Simulation summary

With r2SCAN+U, we obtain for zircon-type neodymium chromate(V) a distance to the next valence band of its spin of 2.25 eV.
Calculations on KPtH2Cl8 in P-1 with r2SCAN+rVV10 yield a distance to the next valence band of its spin of 0.00 eV.
Calculations on axinite-(Fe) (Ca<sub>2</sub>FeAl<sub>2</sub>HSi<sub>4</sub>BO<sub>16</sub>) with r2SCAN+U yield a distance to the next valence band of its spin of 0.00 eV and a distance to the valence top of the other spin of 1.42 eV.
With r2SCAN+U, we obtain for Ba3CoTa2O9 in P-3m1 a distance to the next valence band of its spin of 0.04 eV.